Calculated properties

crystal; symmetry; theory; remark; mixing enthalpy with respect to I4/m SnS and I4/m SnSe [meV atom⁻¹]
Sn4Se3S; No. 8; HSE06 hybrid DFT; doubtful: it includes the strain energy of another functional's geometry; 3.303